{"compound": "TcBaI6", "space_group": "R-3m, no. 166", "method": "r²SCAN+rVV10", "energy of formation [eV per atom]": -0.84}